compound; system; theory; remark; result
V_O in a TiN(001)/m-HfO2(010)/TiN(001) stack; in the m-HfO2 dielectric, 6.5 Å from the terminating plane of the electrode at interface 1, first shell of 3 Hf, density per area 9.4×10¹³ cm⁻²; r²SCAN; one site in one model; "formal charge state of the defect at the electrode's E_F 0.00 e; number of electrons donated to the metal gate by the defect, Bader partitioning 0.01; minimum Hf-Hf distance across the vacant site 3.25 Å"
Al-for-Hf substitution in a metal-insulator-metal structure of monoclinic HfO2(010) with Mo(110) contacts and 5.6 nm⁻² of excess O; in the m-HfO2 dielectric, 8.0 Å from the terminating plane of the electrode at interface 1, first shell of 7 O, density per area 9.4×10¹³ cm⁻²; LAK; one site in one model; "formal charge state of the defect at the electrode's E_F -1 e; number of electrons donated to the metal gate by the defect, Bader partitioning -0.39; aluminum Bader charge 2.60 e"
oxygen vacancy in a stack of a-HfO2 between two Ti3AlC(001) electrodes; interface #2, 5.3 Å from the electrode's outermost atomic layer, in amorphous HfO2, CN = 4 (Hf), 7.2×10¹³/cm²; r²SCAN; "one site in one model; the oxide holds a little charge at the Fermi level"; formal charge state of the defect at the electrode's E_F 0.00 e
interstitial O in a W(001)/orthorhombic Hf0.5Zr0.5O2/W(001) stack; 6.6 Å from the electrode's outer plane at interface 1, in the orthorhombic Hf0.5Zr0.5O2, 7.5×10¹³ per cm²; HSE06; "one site in one model; the defect moves or rebonds away from this site; the charge is unsure"; formal charge state of the defect at the electrode's E_F -2 e
Al_Si in the Ru(0001)/a-SiO2/Ru(0001) stack with 1.1 excess O per nm²; interface #1, 10.3 Å from the electrode's outermost atomic layer, in amorphous SiO2, CN = 4 (O), 10.5×10¹³/cm²; r²SCAN; one site in one model; "formal charge state of the defect at the electrode's E_F -1 e; number of electrons donated to the metal gate by the defect, Bader partitioning -0.53; aluminum Bader charge 2.59 e; closest-neighbor bond length of the Al atom, to O 1.7 Å"
interstitial O in a stack of monoclinic ZrO2(010) between TiN(001) electrodes with 5.5 more O per nm²; 8.1 Å from the electrode's outer plane at interface 1, in the monoclinic ZrO2, 9.2×10¹³ per cm²; r²SCAN; one site in one model; "formal charge state of the defect at the electrode's E_F -2 e; number of electrons donated to the metal gate by the defect, Bader partitioning -0.68; oxygen Bader charge -1.28 e; closest-neighbor bond length of the O atom, to Zr 2.05 Å"
O vacancy in amorphous HfO2 stack with W(110) electrodes; interface #1, 7.4 Å from the electrode's outermost atomic layer, in amorphous HfO2, CN = 3 (Hf), 8.8×10¹³/cm²; LAK; "one site in one model; only metastable here"; "formal charge state of the defect at the electrode's E_F 2 e; number of electrons donated to the metal gate by the defect, Bader partitioning 0.75"